With r²SCAN on r²SCAN+rVV10 geometries, we obtain for intact adsorbed hexafluorobutadiene on bare Ge(100) in the p(2×2) buckled-dimer reconstruction (coverage = 0.78/nm2) a vacuum level (VL) shift due to the adsorbate, referenced to the adsorbate-free surface of 0.56 eV.

Calculations on adsorbed atomic O on aminated m-HfO2(001) with 3.8 bridging NH2/nm² and 3.8 bridging OH/nm² (coverage = 0.95/nm2) with r²SCAN on r²SCAN+rVV10 geometries (remark: the surface is metastable, as it has a lower form; at best metastable, as a reacted form is lower; a bond of the surface opens) yield a vacuum level (VL) shift due to the adsorbate, referenced to the adsorbate-free surface of 0.20 eV.

Calculations on intact adsorbed 2,2,6,6-tetramethyl-3,5-heptanedione (enol) on surface-hydroxylated (0001) α-Al2O3 (areal density of bridging OH = 15.3 nm⁻²) (coverage = 0.73/nm2) with r²SCAN on r²SCAN+rVV10 geometries yield a vacuum level (VL) shift due to the adsorbate, referenced to the adsorbate-free surface of -0.47 eV.

Calculations on the adsorbed product of the step O-H* + Ta(NMe2)5 → O-Ta(NMe2)4* + HNMe2 on hydroxylated hexagonal (wurtzite) ZnO(10-10) with terminal OH at 3.0, bridging OH at 3.0 and H2O at 3.0 per nm² (coverage = 0.75/nm2) with r²SCAN on r²SCAN+rVV10 geometries (remark: the product may have lower forms) yield a vacuum level (VL) shift due to the adsorbate, referenced to the adsorbate-free surface of -0.10 eV.

Calculations on intact adsorbed MoF6 on bare anatase-phase TiO2 (101) substrate (coverage = 0.86/nm2) with r²SCAN on r²SCAN+rVV10 geometries (remark: at best metastable, as a reacted form is lower) yield a vacuum level (VL) shift due to the adsorbate, referenced to the adsorbate-free surface of 0.70 eV.

Calculations on reacted AlCl3 (split into AlCl2 (on O) and CH3Cl (with CH3 from the slab, with no bond to the surface)) on OCH3-terminated α-cristobalite SiO2(101) (4.9 OCH3/nm²) (coverage = 0.61/nm2) with r²SCAN on r²SCAN+rVV10 geometries (remark: other products may be lower) yield a vacuum level (VL) shift due to the adsorbate, referenced to the adsorbate-free surface of 0.63 eV.